Relaxed structures from a DFT study of an O vacancy near the interface of SiO2 on Si3N4 (model 2)

They can include metastable forms and reference structures, such as a clean host or a free molecule. Learned potentials proposed many of the starting structures, and made any amorphous part.

A periodic cell (H34N162O143Si188, charge -1, net moment 1 μB), relaxed in HSE06:
527
Lattice="11.3 11.3 0 -11.3 11.3 0 -0.2279 0.9257 25.4412" pbc="T T T"
O -1.449 2.136 0.099
O 3.104 3.388 0.132
O -0.808 9.268 0.114
Si -9.789 11.962 0.146
Si 1.516 11.963 0.146
O -1.443 13.438 0.099
O 3.107 14.688 0.137
O -0.815 20.567 0.112
H -4.996 16.319 0.381
H 6.298 16.306 0.383
H -8.878 9.169 0.678
H 2.433 9.179 0.686
N -4.073 5.159 0.755
O -0.634 6.54 0.826
N -4.069 16.471 0.758
O -0.627 17.843 0.829
N 2.082 5.812 0.865
H -3.693 8.976 0.916
H 7.614 8.988 0.929
Si -2.59 12.589 0.901
Si 8.706 12.586 0.902
N 2.087 17.111 0.87
O -8.393 12.232 0.97
O 2.911 12.232 0.971
H 2.611 6.625 1.159
N -4.337 8.266 1.216
N 6.969 8.278 1.229
N -10.977 11.457 1.244
N 0.329 11.459 1.245
H 2.616 17.923 1.165
Si 0.233 9.709 1.292
Si 0.227 21.007 1.29
N -3.959 13.644 1.352
N 7.336 13.638 1.355
N 1.835 9.104 1.5
Si -8.209 13.77 1.474
Si 3.092 13.768 1.479
N 1.826 20.396 1.493
N -1.722 4.221 1.557
N -1.718 15.524 1.557
Si -3.999 6.607 1.658
Si -3.994 17.916 1.665
Si -3.423 3.943 1.797
Si -3.419 15.25 1.795
H -5.639 11.737 1.904
H 5.656 11.732 1.913
N 1.568 2.993 2.214
Si 1.718 4.804 2.21
Si -1.12 5.733 2.171
N 1.571 14.289 2.222
Si 1.72 16.101 2.214
Si -1.117 17.035 2.173
Si -5.291 13.082 2.397
Si 6.006 13.077 2.405
N -5.457 6.644 2.515
N 5.849 6.654 2.525
Si -5.439 8.331 2.536
N -2.086 12.139 2.504
N 9.21 12.136 2.506
N -6.813 14.027 2.48
N 4.486 14.024 2.49
Si 5.868 8.341 2.55
N -2.578 6.496 2.745
N -2.572 17.801 2.75
N -0.499 9.77 2.825
Si -0.499 11.491 2.773
Si 10.797 11.49 2.772
N -0.504 21.069 2.823
N -6.994 8.894 2.922
N 4.313 8.907 2.934
N 0.358 5.539 3.039
Si -8.631 9.304 3.003
Si 2.676 9.312 3.012
N 0.359 16.836 3.041
H 5.353 6.015 3.112
H 5.348 17.307 3.104
H -1.161 9.129 3.227
H -1.164 20.427 3.228
H -8.619 11.666 3.258
H 2.69 11.674 3.281
N -3.817 4.248 3.49
N -3.811 15.555 3.488
N 2.75 4.877 3.574
N 2.75 16.172 3.581
N -8.492 10.844 3.818
N 2.815 10.849 3.837
Si 1.1 2.446 3.888
Si 1.101 13.743 3.896
Si -7.512 14.815 3.929
Si 3.787 14.812 3.939
Si -2.844 12.529 4.005
Si 8.454 12.527 4.008
N -4.509 13.037 3.967
N 6.787 13.033 3.974
N 0.266 0.941 4.11
N -4.842 8.914 4.094
N 6.462 8.925 4.109
N 0.269 12.237 4.115
Si -3.138 5.661 4.169
N 1.952 8.281 4.184
Si -3.134 16.967 4.173
N 1.949 19.577 4.182
H 0.999 8.6 4.345
H 0.997 19.898 4.345
Si 1.21 5.07 4.489
Si 1.206 16.368 4.492
Si -6.502 8.785 4.601
Si 4.803 8.796 4.615
N -8.642 13.701 4.585
N 2.659 13.698 4.601
Si -4.589 14.632 4.721
Si 6.708 14.628 4.728
N 0.339 3.629 4.902
N 0.339 14.927 4.907
N -2.127 2.44 5.055
N -2.123 13.737 5.054
N -6.249 15.059 5.054
N 5.047 15.052 5.069
N -1.737 5.454 5.196
N -4.285 6.412 5.218
N -7.058 7.199 5.186
N 4.246 7.208 5.191
N -2.458 11.26 5.182
N 8.841 11.262 5.187
N -1.732 16.756 5.201
N -4.283 17.72 5.223
Si -3.992 8.118 5.326
Si 7.309 8.124 5.341
Si -7.966 11.133 5.449
Si 2.584 7.416 5.5
N -2.31 8.235 5.523
Si 3.335 11.134 5.471
Si 2.582 18.715 5.5
N -2.309 19.538 5.532
Si -1.233 3.833 5.619
Si -1.235 15.132 5.624
N 1.753 5.912 5.804
Si -10.89 11.571 5.778
Si 0.409 11.567 5.783
N 1.746 17.212 5.806
N -7.064 9.771 5.852
N 4.243 9.778 5.872
N -0.107 9.899 5.926
N -0.106 21.203 5.924
Si -1.85 9.841 5.958
Si 9.451 9.844 5.963
Si -5.77 6.696 6.141
Si 5.531 6.7 6.147
N -7.029 12.402 6.181
N 4.266 12.403 6.221
Si -8.461 13.326 6.236
N -9.334 11.802 6.336
N 1.962 11.8 6.349
Si -2.097 12.558 6.295
Si 9.203 12.562 6.298
Si 2.833 13.325 6.253
N -3.946 15.098 6.264
N 7.349 15.096 6.273
Si -1.74 6.777 6.378
Si -1.741 18.079 6.384
N -5.061 8.218 6.692
N 6.238 8.223 6.709
Si -6.44 15.151 6.812
Si 4.857 15.152 6.827
N -0.538 1.162 6.92
N -0.54 12.457 6.926
N 2.058 8.028 7.055
Si 0.511 8.796 7.138
N -8.112 14.772 7.144
N 2.056 19.326 7.055
Si 0.514 20.107 7.142
N -0.288 7.202 7.15
Si -5.981 9.568 7.215
Si 5.32 9.574 7.241
N 3.182 14.768 7.167
N -0.292 18.515 7.158
Si 1.268 6.454 7.33
N -5.84 16.751 7.294
N 5.461 16.754 7.299
Si 1.256 17.758 7.328
N -1.144 3.807 7.417
Si -4.093 5.174 7.362
N -1.144 15.1 7.423
Si -4.095 16.472 7.359
N -2.503 10.041 7.526
N 8.793 10.042 7.53
N -5.162 11.048 7.462
N 6.131 11.059 7.504
N -3.104 12.738 7.642
N 8.196 12.74 7.648
N -2.721 6.171 7.651
Si -6.271 12.35 7.697
Si 5.025 12.362 7.735
Si -4.007 14.148 7.735
Si 7.296 14.151 7.745
N -2.723 17.469 7.652
N -5.674 13.936 7.804
N 5.626 13.946 7.833
Si -0.467 2.377 8.135
Si -3.615 11.162 8.123
Si 7.691 11.166 8.14
Si -0.483 13.666 8.148
H -2.129 9.421 8.233
H -2.159 20.7 8.231
N 1.124 2.665 8.614
Si 2.373 3.797 8.608
Si -2.024 4.835 8.581
N 0.103 9.498 8.609
H -0.082 10.49 8.595
N 1.112 13.943 8.644
Si 2.348 15.091 8.617
Si -2.035 16.13 8.582
N 0.121 20.829 8.607
H -0.083 21.817 8.581
N 1.841 5.486 8.664
N -6.667 9.335 8.722
N -3.604 15.441 8.745
N 1.813 16.776 8.663
N -3.596 4.146 8.753
N 4.63 9.355 8.751
H -7.126 8.441 8.934
H 4.184 8.455 8.98
N -7.037 12.065 9.236
N 4.258 12.094 9.294
H -3.613 11.012 9.547
H 7.711 11.009 9.564
N -0.928 1.924 9.821
N -0.953 13.211 9.837
Si -6.791 10.504 9.938
N -1.195 5.24 10.023
Si 4.503 10.518 9.97
N -1.211 16.533 10.019
Si 2.236 6.393 10.074
N 3.723 7.271 10.078
N -8.072 14.705 10.108
N 3.196 14.72 10.141
Si 2.207 17.698 10.059
N 3.701 18.555 10.055
Si 0.738 2.174 10.23
Si 0.041 8.808 10.165
Si 0.037 20.131 10.158
Si 0.706 13.459 10.259
H 4.572 18.112 10.309
H 4.583 6.82 10.359
N 1.38 7.824 10.421
N 1.371 19.133 10.396
H -4.203 8.399 10.55
Si -7.722 13.039 10.479
Si 3.558 13.065 10.524
N -1.522 8.103 10.602
H 7.095 8.447 10.575
N -1.521 19.418 10.57
N -9.354 12.426 10.733
N 1.94 12.442 10.801
N -8.209 10.064 10.916
N 3.09 10.062 10.947
Si -1.648 6.5 11.076
Si 2.906 8.385 11.139
N 0.238 10.175 11.144
N -5.523 10.655 11.122
Si -1.65 17.816 11.056
Si 2.899 19.698 11.096
N 5.769 10.721 11.154
N -3.471 12.869 11.237
N 7.866 12.869 11.241
N 0.252 21.469 11.169
N 0.745 3.518 11.259
N 0.689 14.811 11.278
Si -3.016 8.662 11.357
N -2.685 10.335 11.403
N 8.631 10.343 11.433
Si -1.823 13.3 11.391
Si 9.523 13.291 11.372
H 7.258 13.665 11.392
Si -2.999 19.962 11.373
Si 2.346 3.952 11.529
Si -0.564 4.501 11.519
Si -9.563 10.972 11.546
H -4.08 13.648 11.465
Si 2.272 15.273 11.524
Si -0.63 15.797 11.532
N 2.291 5.604 11.586
O -3.232 6.306 11.597
Si 1.721 10.951 11.554
N 2.244 16.919 11.585
O -3.223 17.642 11.576
Si -4.016 11.335 11.715
Si 7.307 11.347 11.741
Si -1.151 10.641 11.995
N -6.876 12.838 11.999
Si -1.131 21.944 12.024
N 4.412 12.912 12.103
N -1.763 3.506 12.186
N -1.832 14.812 12.208
N -0.571 17.339 12.335
N -0.568 6.03 12.36
N -0.852 12.287 12.408
N 10.471 12.294 12.406
O 4.636 16.665 12.399
Si -6.206 11.339 12.543
O 4.629 5.32 12.591
Si 5.115 11.375 12.592
N 3.232 7.855 12.721
N 3.244 19.17 12.682
Si 3.262 17.492 12.828
Si 3.278 6.162 12.879
O -8.553 14.617 12.934
O 7.044 15.243 12.92
O 2.679 14.69 12.963
N -3.131 8.255 13.073
N -3.067 19.56 13.074
Si -3.496 6.585 13.238
O -4.311 15.174 13.221
Si -3.516 17.889 13.233
N 1.558 11.213 13.296
N -9.697 11.282 13.285
N -4.67 11.377 13.349
H -7.722 8.528 13.368
H 3.632 8.49 13.392
N 6.645 11.401 13.383
Si -7.127 13.942 13.408
Si 5.737 16.061 13.409
Si -2.724 3.905 13.524
O -7.223 10.495 13.459
O 4.079 10.526 13.476
Si 3.927 13.845 13.493
N -0.999 10.144 13.633
Si -2.744 15.213 13.613
N -0.964 21.476 13.668
Si -0.057 11.572 13.807
Si -5.679 15.981 13.802
Si -0.01 22.904 13.807
O -4.933 6.192 13.914
O -4.93 17.587 13.876
Si -0.896 17.597 14.048
N -2.444 5.505 14.109
Si -0.909 6.283 14.072
N -2.421 16.829 14.113
Si -2.129 9.059 14.244
O 4.956 14.883 14.224
Si 2.906 11.284 14.306
Si -8.322 11.387 14.277
Si -2.087 20.36 14.252
O 2.774 5.774 14.371
O 2.896 17.071 14.351
O -7.647 12.837 14.541
O 3.455 12.789 14.612
O -1.231 7.763 14.718
O 8.75 14.119 14.722
O -1.168 19.077 14.721
O -2.391 14.145 14.806
O 0.325 17.005 14.934
O 0.246 5.693 15.023
Si -4.366 11.022 15.002
Si 6.943 10.995 15.032
O -3.131 9.937 15.214
O 8.19 9.931 15.225
O 0.08 0.928 15.27
O 0.05 12.168 15.276
Si 1.815 16.873 15.535
Si 1.761 5.562 15.584
O 5.626 10.315 15.714
O -5.669 10.353 15.714
O 2.897 10.546 15.735
O -8.387 10.658 15.72
O -4.109 12.419 15.822
O 7.154 12.39 15.875
O 1.827 4.071 16.211
Si -2.978 13.518 16.181
Si 8.279 13.517 16.158
O 1.884 15.382 16.17
Si 4.262 10.144 16.546
Si -7.045 10.196 16.528
O 2.153 6.659 16.714
O 2.182 17.972 16.668
Si -0.331 0.876 16.835
O -7.287 8.643 16.885
O 4.038 8.601 16.936
Si -0.33 12.164 16.851
O 9.431 12.658 16.922
O -1.87 12.62 16.979
O -3.468 14.791 17.093
O 7.822 14.814 17.055
O 3.045 13.35 17.344
Si 1.774 3.033 17.435
O -2.293 5.969 17.419
O -8.261 13.346 17.353
Si 1.787 14.348 17.402
O -2.297 17.259 17.424
O 0.479 2.08 17.518
O 0.067 10.71 17.494
O 0.487 13.402 17.464
O -0.644 19.381 17.543
O 0.032 22.005 17.461
O -0.628 8.085 17.552
Si 2.954 7.668 17.688
Si 2.956 18.995 17.652
Si -3.404 4.88 17.943
O -6.959 11.083 17.876
O 4.334 11.08 17.861
Si -3.408 16.171 17.954
O -4.892 5.557 18.065
O -4.894 16.845 18.088
Si 0.233 20.572 18.233
Si -1.2 6.77 18.323
O 1.798 8.682 18.336
Si 0.25 9.27 18.255
Si -1.211 18.069 18.321
O 1.785 19.987 18.303
Si 3.764 12.448 18.461
Si -7.534 12.451 18.47
O 3.958 18.102 18.622
O 3.943 6.775 18.661
O 1.777 3.855 18.821
O 0.076 5.867 18.778
O 1.774 15.174 18.785
O 0.075 17.178 18.779
O 4.962 13.36 19.046
O -6.339 13.365 19.058
Si -6.047 17.241 19.18
Si 5.25 17.253 19.16
O -2.823 4.552 19.414
O -2.82 15.858 19.429
Si 0.825 4.778 19.727
O -1.907 7.307 19.688
O -0.442 9.475 19.734
O -8.571 12.115 19.689
O 2.726 12.115 19.68
Si 0.825 16.08 19.713
O -1.913 18.611 19.687
O -0.446 20.778 19.719
O -6.615 15.869 19.837
O 4.681 15.873 19.801
O -2.53 13.414 20.123
O 8.764 13.417 20.118
Si -6.353 14.368 20.324
Si 4.942 14.374 20.304
O -0.379 15.162 20.339
Si -1.99 3.643 20.444
O -0.387 3.87 20.353
O -5.302 6.735 20.379
Si -1.984 14.941 20.446
O -5.3 18.038 20.39
Si -1.428 8.526 20.634
Si -1.431 19.832 20.627
O 1.869 5.444 20.774
O -4.868 11.763 20.796
O 6.429 11.769 20.792
O 1.874 16.732 20.766
Si -3.826 12.993 21.003
Si 7.467 13 20.999
O -4.879 14.251 21.006
O 6.413 14.259 20.992
O -2.769 9.191 21.263
Si -8.355 12.446 21.261
Si 2.941 12.452 21.251
O -7.563 13.885 21.323
O 3.73 13.894 21.302
O -2.772 20.496 21.259
O -0.524 19.278 21.85
O -2.427 4.014 21.946
O -0.52 7.969 21.855
O -7.323 11.348 21.882
O 3.975 11.357 21.874
Si -5.399 6.51 21.989
O 1.526 12.404 22.046
O -2.41 15.309 21.953
Si -5.396 17.81 21.998
Si 2.655 6.041 22.08
Si -5.735 11.331 22.134
Si 5.562 11.332 22.128
O -9.774 12.402 22.051
Si 2.651 17.337 22.073
O 4.279 6.26 22.22
O 2.102 7.554 22.182
O 4.275 17.56 22.205
O 2.094 18.848 22.172
O -5.194 9.867 22.414
O 6.102 9.867 22.403
O -3.143 12.622 22.433
O 8.151 12.633 22.43
Si -3.778 9.113 22.547
Si 7.519 9.115 22.543
O 1.113 9.927 22.577
O -4.671 16.51 22.599
O 6.618 16.51 22.598
O 1.114 21.225 22.579
O -4.43 7.628 22.706
Si 0.811 8.356 22.681
O -4.429 18.931 22.716
Si 0.808 19.655 22.678
Si -10.511 11.402 23.119
Si 0.791 11.405 23.117
Si -3.398 4.436 23.17
Si -3.388 15.735 23.17
O 2.137 5.059 23.256
O 2.141 16.358 23.256
O -0.818 11.547 23.372
O 10.479 11.546 23.37
O -5.428 12.248 23.459
O 5.869 12.247 23.455
O -2.913 9.82 23.755
O 8.381 9.825 23.75
Si -3.966 12.88 23.806
Si 7.329 12.882 23.804
O -4.06 14.475 23.949
O 7.23 14.477 23.95
O -2.418 5.186 24.213
O 0.575 7.981 24.219
O -2.414 16.488 24.216
O 0.577 19.275 24.216
Si -1.946 10.964 24.442
Si 9.35 10.965 24.439
O 1.037 2.839 24.565
Si 1.558 4.385 24.595
O -9.802 11.624 24.57
O 1.503 11.626 24.568
O 1.042 14.14 24.566
Si 1.562 15.685 24.597
N 0.142 5.262 25.079
N -3.053 12.206 25.12
N 8.242 12.206 25.117
N 0.147 16.562 25.082
Si -1.447 4.665 25.427
Si 0.418 6.942 25.414
Si -1.442 15.966 25.428
Si 0.423 18.242 25.417
